First-principles data

When the reactant complex of the gas-phase reaction Ru(chd)(CO)2 + HOSiH2OSiH2OH → RuH(OSiH2OSiH2OH)(chd)(CO)2 (singlet; second reactant: a molecular model of a pair of neighbouring silanols; surface modeled: silica; chd: 1,3-cyclohexadiene) is calculated with ωB97X-D3(BJ), the scissile H–O bond distance is 0.96 Å, the Mayer bond order of the H–O bond broken in the reaction is 0.92, the d(Ru–H) for the bond formed by the reaction is 3.53 Å, the ruthenium-hydrogen bond order from Mayer analysis for the bond that the reaction forms is 0.00, the d(Ru–O) for the bond formed by the reaction is 3.48 Å and the ruthenium-oxygen bond order from Mayer analysis for the bond that the reaction forms is 0.00.
We ran ωB97X-D3(BJ) on the gas-phase reaction Al(CH3CH(CH3)O)(CH3)2 + Si(OOH)(OSiH3)3 → Al(OOSi(OSiH3)3)(CH3)2 + CH3CH(CH3)OH (second reactant: a molecular model of a hydroperoxide; surface modeled: silica) and found that its new H–O bond length in the second product is 0.96 Å and its Mayer bond order between the newly bonded H and O atoms in the second product is 0.98.
When the reactant complex of the gas-phase reaction Si(OCH3)3(CH2CH2CH3) + Si(OH)(OSiH3)3 → Si(OCH3)2(CH2CH2CH3)(OSi(OSiH3)3) + CH3OH (singlet; second reactant: a molecular model of a lone silanol; surface modeled: silica) is calculated with ωB97X-D3(BJ), the d(H–O) for the bond formed by the reaction is 1.79 Å and the hydrogen-oxygen bond order from Mayer analysis for the bond that the reaction forms is 0.05.
We ran ωB97X-D3(BJ) on the reactant complex of the gas-phase reaction Ru(tmm)(CO)2 + HOSiH2OSiH2OH → RuH(OSiH2OSiH2OH)(tmm)(CO)2 (singlet; second reactant: a molecular model of a pair of neighbouring silanols; surface modeled: silica; tmm: trimethylenemethane) and found that its scissile H–O bond distance is 0.96 Å, its Mayer bond order of the H–O bond broken in the reaction is 0.93, its d(Ru–H) for the bond formed by the reaction is 3.45 Å, its ruthenium-hydrogen bond order from Mayer analysis for the bond that the reaction forms is 0.00, its d(Ru–O) for the bond formed by the reaction is 3.34 Å and its ruthenium-oxygen bond order from Mayer analysis for the bond that the reaction forms is 0.00.
When the transition state of the gas-phase protolysis Rh(acac)(cod) + N2H4 → Rh(NH2NH)(cod) + Hacac (singlet path; Hacac: acetylacetone (enol), acac: acetylacetonate, cod: 1,5-cyclooctadiene) is calculated with ωB97X-D3(BJ), the length of the forming H–O bond is 1.11 Å and the MBO of the forming H–O bond is 0.70.
We ran ωB97X-D3(BJ) on the gas-phase addition of H2O to CrO2Cl2 to form CrO(OH)2Cl2 and found that its H···O distance for the cleaved bond in the product is 3.77 Å, its Mayer bond order of the broken H-O bond in the product is 0.00, its r_Cr–O (new bond, product geometry) is 1.74 Å, its Mayer bond index for the Cr-O bond formed in the product is 1.25, its r_H–O (new bond, product geometry) is 0.97 Å and its Mayer bond index for the H-O bond formed in the product is 0.91.
We ran ωB97X-D3(BJ) on the gas-phase reaction RuO4 + Si(OH)2(OSiH3)2 → RuO3(OSi(OH)(OSiH3)2)(OH) (second reactant: a molecular model of a geminal silanol; surface modeled: silica) (remark: a species has a lower, rearranged form) and found that its H···O distance for the cleaved bond in the product is 1.86 Å, its Mayer bond order of the broken H-O bond in the product is 0.02, its r_Ru–O (new bond, product geometry) is 1.97 Å, its Mayer bond index for the Ru-O bond formed in the product is 0.73, its r_H–O (new bond, product geometry) is 0.98 Å and its Mayer bond index for the H-O bond formed in the product is 0.93.
We ran ωB97X-D3(BJ) on the transition state of the gas-phase reaction Ru(chd)(CO)2 + Si(OH)(OSiH3)3 → RuH(OSi(OSiH3)3)(chd)(CO)2 (singlet path; second reactant: a molecular model of a lone silanol; surface modeled: silica; chd: 1,3-cyclohexadiene) and found that its d(H–O) of the breaking bond is 1.47 Å, its Mayer bond order (MBO) of the H–O bond being broken is 0.20, its length of the forming Ru–H bond is 1.61 Å, its MBO of the forming Ru–H bond is 0.61, its length of the forming Ru–O bond is 2.18 Å and its MBO of the forming Ru–O bond is 0.39.
When the CH3OH···Si(OH)(OSiH3)3 product complex formed from H2O and Si(OCH3)(OSiH3)3 in the gas phase (singlet; second reactant: a molecular model of a methoxy group; surface modeled: silica) is calculated with ωB97X-D3(BJ), the scissile H–O bond distance is 2.09 Å, the Mayer bond order of the H–O bond broken in the reaction is 0.00, the scissile Si–O bond distance is 2.97 Å, the Mayer bond order of the Si–O bond broken in the reaction is 0.04, the d(H–O) for the bond formed by the reaction is 0.97 Å and the hydrogen-oxygen bond order from Mayer analysis for the bond that the reaction forms is 0.95.
When the transition state of the gas-phase addition MoO2Cl2 + CH3OH → MoO(CH3O)(OH)Cl2 (singlet path) is calculated with ωB97X-D3(BJ), the d(H–O) of the breaking bond is 1.26 Å, the Mayer bond order (MBO) of the H–O bond being broken is 0.38, the length of the forming Mo–O bond is 2.09 Å, the MBO of the forming Mo–O bond is 0.59, the length of the forming H–O bond is 1.17 Å and the MBO of the forming H–O bond is 0.53.
We ran ωB97X-D3(BJ) on the gas-phase silylation Pt(acac)2 + SiH4 → Pt(SiH3)(acac) + Hacac (Hacac: acetylacetone (enol), acac: acetylacetonate) and found that its new H–O bond length in the second product is 1.01 Å and its Mayer bond order between the newly bonded H and O atoms in the second product is 0.86.
We ran ωB97X-D3(BJ) on the gas-phase complex formed between MoO2Br2 and CH3OH prior to the addition step that gives MoO(CH3O)(OH)Br2 (in the singlet electronic state) and found that its scissile H–O bond distance is 0.97 Å, its Mayer bond order of the H–O bond broken in the reaction is 0.94, its d(Mo–O) for the bond formed by the reaction is 2.40 Å, its molybdenum-oxygen bond order from Mayer analysis for the bond that the reaction forms is 0.25, its d(H–O) for the bond formed by the reaction is 3.23 Å and its hydrogen-oxygen bond order from Mayer analysis for the bond that the reaction forms is 0.00.
We ran ωB97X-D3(BJ) on the gas-phase reaction C6H5NH2 + Si(OCH3)(OSiH3)3 → CH3OH + Si(OSiH3)3(NHC6H5) (second reactant: a molecular model of a methoxy group; surface modeled: silica) and found that its H–O internuclear separation for the new bond in the first-listed product is 0.96 Å, its Mayer bond index for the H-O bond formed in the first product is 0.98, its new Si–N bond length in the second product is 1.71 Å, its Mayer bond order between the newly bonded Si and N atoms in the second product is 1.18 and its partial atomic charge (Hirshfeld) of the reaction-center Si in product 2 is 0.59 e.
We ran ωB97X-D3(BJ) on the transition state of the gas-phase reaction CH3CH2OH + Si(OH)(OSiH3)3 → H2O + Si(OSiH3)3(OCH2CH3) (singlet path; second reactant: a molecular model of a lone silanol; surface modeled: silica) and found that its d(H–O) of the breaking bond is 1.13 Å, its Mayer bond order (MBO) of the H–O bond being broken is 0.54, its d(Si–O) of the breaking bond is 1.89 Å, its Mayer bond order (MBO) of the Si–O bond being broken is 0.84, its length of the forming H–O bond is 1.31 Å and its MBO of the forming H–O bond is 0.36.
We ran ωB97X-D3(BJ) on the transition state of the gas-phase reaction MoO2Br2 + HOSiH2OSiH2OH → MoO(OSiH2OSiH2OH)(OH)Br2 (singlet path; second reactant: a molecular model of a pair of neighbouring silanols; surface modeled: silica) (remark: another of the model's groups binds in the highest saddle, which may lie too low) and found that its d(H–O) of the breaking bond is 1.27 Å, its Mayer bond order (MBO) of the H–O bond being broken is 0.36, its length of the forming Mo–O bond is 2.14 Å, its MBO of the forming Mo–O bond is 0.54, its length of the forming H–O bond is 1.16 Å and its MBO of the forming H–O bond is 0.54.
When the transition state of the gas-phase silylation Rh(hfac)(CO)2 + SiH4 → Rh(SiH3)(CO)2 + Hhfac (singlet path; Hhfac: hexafluoroacetylacetone (enol), hfac: hexafluoroacetylacetonate) is calculated with ωB97X-D3(BJ), the length of the forming H–O bond is 1.72 Å and the MBO of the forming H–O bond is 0.08.
We ran ωB97X-D3(BJ) on the transition state of the gas-phase silylation Rh(C2H4)2(acac) + SiH4 → Rh(C2H4)2(SiH3) + Hacac (singlet path, step 1 of 2; Hacac: acetylacetone (enol), acac: acetylacetonate) and found that its d(H–O) for the bond formed by the reaction is 2.58 Å and its hydrogen-oxygen bond order from Mayer analysis for the bond that the reaction forms is 0.00.
We ran ωB97X-D3(BJ) on the reactant complex of the gas-phase protolysis Ir(acac)(CO)2 + HN(CH3)2 → Ir(N(CH3)2)(CO)2 + Hacac (singlet; Hacac: acetylacetone (enol), acac: acetylacetonate) and found that its d(H–O) for the bond formed by the reaction is 1.78 Å and its hydrogen-oxygen bond order from Mayer analysis for the bond that the reaction forms is 0.14.
We ran ωB97X-D3(BJ) on the gas-phase addition of H2O to MoO2Cl2 to form MoO(OH)2Cl2 and found that its H···O distance for the cleaved bond in the product is 4.08 Å, its Mayer bond order of the broken H-O bond in the product is 0.00, its r_Mo–O (new bond, product geometry) is 1.85 Å, its Mayer bond index for the Mo-O bond formed in the product is 1.11, its r_H–O (new bond, product geometry) is 0.97 Å and its Mayer bond index for the H-O bond formed in the product is 0.94.
We ran ωB97X-D3(BJ) on the transition state of the gas-phase reaction RuO4 + HOSiH2OSiH2OH → RuO3(OSiH2OSiH2OH)(OH) (singlet path; path: proton relay through the neighboring OH; second reactant: a molecular model of a pair of neighbouring silanols; surface modeled: silica) and found that its H-O distance (shorter forming bond) is 1.04 Å, its H-O Mayer bond order (shorter forming bond) is 0.77, its H-O distance (longer forming bond) is 1.16 Å and its H-O Mayer bond order (longer forming bond) is 0.57.
We ran ωB97X-D3(BJ) on the transition state of the gas-phase addition Nb((CH3)3CN)(N(CH3)2)3 + H2O → Nb((CH3)3CNH)(N(CH3)2)3(OH) (singlet path) and found that its d(H–O) of the breaking bond is 1.24 Å, its Mayer bond order (MBO) of the H–O bond being broken is 0.48, its length of the forming Nb–O bond is 2.36 Å, its MBO of the forming Nb–O bond is 0.58, its length of the forming H–N bond is 1.27 Å and its MBO of the forming H–N bond is 0.38.
We ran ωB97X-D3(BJ) on the gas-phase reaction CH3CH2OH + Si(OCH3)(OSiH3)3 → Si(OH)(OSiH3)3 + CH3CH2OCH3 (second reactant: a molecular model of a methoxy group; surface modeled: silica) and found that its H–O internuclear separation for the new bond in the first-listed product is 0.96 Å, its Mayer bond index for the H-O bond formed in the first product is 0.93, its new C–O bond length in the second product is 1.41 Å, its Mayer bond order between the newly bonded C and O atoms in the second product is 0.94 and its partial atomic charge (Hirshfeld) of the reaction-center C in product 2 is -0.04 e.
We ran ωB97X-D3(BJ) on the gas-phase reaction Hf(MeCp)2(CH3)2 + Si(OH)2(OSiH3)2 → Hf(OSi(OH)(OSiH3)2)(MeCp)(CH3)2 + MeCpH (second reactant: a molecular model of a geminal silanol; surface modeled: silica; MeCpH: 1-methylcyclopentadiene) and found that its length of the hydrogen–oxygen bond that reacts in the second reactant is 0.96 Å and its BO_Mayer(H–O) of the reacting bond in reactant 2 is 0.93.
When the gas-phase reaction H2O + Si(CH3)(OSiH3)3 → CH4 + Si(OH)(OSiH3)3 (second reactant: a molecular model of a methyl; surface modeled: a low-k organosilicate) is calculated with ωB97X-D3(BJ), the H–O bond distance (reacting bond, first reactant) is 0.96 Å, the H–O Mayer bond order in the first reactant (reacting bond) is 1.00, the length of the silicon–carbon bond that reacts in the second reactant is 1.84 Å, the BO_Mayer(Si–C) of the reacting bond in reactant 2 is 1.22 and the partial atomic charge (Hirshfeld) on the reacting silicon of the second reactant is 0.57 e.
We ran ωB97X-D3(BJ) on the first-order saddle point on the gas-phase potential energy surface for CH3CH2OH + Si(NH2)(OSiH3)3 → NH3 + Si(OSiH3)3(OCH2CH3) (singlet path; second reactant: a molecular model of an amino group on oxide; surface modeled: silicon oxynitride) and found that its d(H–O) of the breaking bond is 1.23 Å, its Mayer bond order (MBO) of the H–O bond being broken is 0.41, its d(Si–N) of the breaking bond is 1.85 Å, its Mayer bond order (MBO) of the Si–N bond being broken is 0.93, its length of the forming H–N bond is 1.26 Å and its MBO of the forming H–N bond is 0.49.
When the transition state for the gas-phase addition reaction CrO2Cl2 + H2O → CrO(OH)2Cl2 (singlet PES) is calculated with ωB97X-D3(BJ), the d(H–O) of the breaking bond is 1.30 Å, the Mayer bond order (MBO) of the H–O bond being broken is 0.34, the length of the forming Cr–O bond is 1.98 Å, the MBO of the forming Cr–O bond is 0.81, the length of the forming H–O bond is 1.14 Å and the MBO of the forming H–O bond is 0.56.
We ran ωB97X-D3(BJ) on the prereaction complex for the Si(OCH3)2(CH2CH2CH3)(Si(OSiH3)3) + CH3OH channel of the gas-phase Si(OCH3)3(CH2CH2CH3) + SiH(OSiH3)3 reaction (singlet; second reactant: a molecular model of a hydride; surface modeled: silica) and found that its d(H–O) for the bond formed by the reaction is 2.82 Å and its hydrogen-oxygen bond order from Mayer analysis for the bond that the reaction forms is 0.00.
When the gas-phase reaction MoOCl4 + B(OH)(OSiH3)2 → Mo(OB(OSiH3)2)(OH)Cl4 (second reactant: a molecular model of boron's hydroxyl; surface modeled: silica) is calculated with ωB97X-D3(BJ), the H···O distance for the cleaved bond in the product is 3.34 Å, the Mayer bond order of the broken H-O bond in the product is 0.00, the r_Mo–O (new bond, product geometry) is 1.81 Å, the Mayer bond index for the Mo-O bond formed in the product is 1.10, the r_H–O (new bond, product geometry) is 0.97 Å and the Mayer bond index for the H-O bond formed in the product is 0.91.
When the gas-phase reaction CH3C(O)OH + cyclo[OSiH2OSiH2] → CH3C(O)OSiH2OSiH2OH (second reactant: a molecular model of a siloxane ring of two Si; surface modeled: silica) is calculated with ωB97X-D3(BJ), the H···O distance for the cleaved bond in the product is 2.12 Å and the Mayer bond order of the broken H-O bond in the product is 0.00.
We ran ωB97X-D3(BJ) on the gas-phase reaction HCl + Si(OCH3)(OSiH3)3 → Si(OH)(OSiH3)3 + CH3Cl (second reactant: a molecular model of a methoxy group; surface modeled: silica) and found that its H–O internuclear separation for the new bond in the first-listed product is 0.96 Å, its Mayer bond index for the H-O bond formed in the first product is 0.93, its new C–Cl bond length in the second product is 1.77 Å, its Mayer bond order between the newly bonded C and Cl atoms in the second product is 0.97 and its charge on the carbon centre in the second product by Hirshfeld partitioning is -0.08 e.
When the reactant complex of the gas-phase reaction CoCp(CO) + C6H5OH → CoH(OC6H5)Cp(CO) (triplet; second reactant: a molecular model of a phenolic hydroxyl; surface modeled: an oxidised carbon mask, or a resist) is calculated with ωB97X-D3(BJ), the scissile H–O bond distance is 0.97 Å, the Mayer bond order of the H–O bond broken in the reaction is 0.93, the d(Co–H) for the bond formed by the reaction is 2.60 Å, the cobalt-hydrogen bond order from Mayer analysis for the bond that the reaction forms is 0.00, the d(Co–O) for the bond formed by the reaction is 2.31 Å and the cobalt-oxygen bond order from Mayer analysis for the bond that the reaction forms is 0.15.
When the transition state of the gas-phase reaction CoCp(CO) + Si(OH)(NH2)3 → CoH(OSi(NH2)3)Cp(CO) (singlet path; second reactant: a molecular model of a silanol on nitride; surface modeled: silicon nitride) is calculated with ωB97X-D3(BJ), the d(H–O) of the breaking bond is 1.43 Å, the Mayer bond order (MBO) of the H–O bond being broken is 0.23, the length of the forming Co–H bond is 1.46 Å, the MBO of the forming Co–H bond is 0.64, the length of the forming Co–O bond is 1.91 Å and the MBO of the forming Co–O bond is 0.57.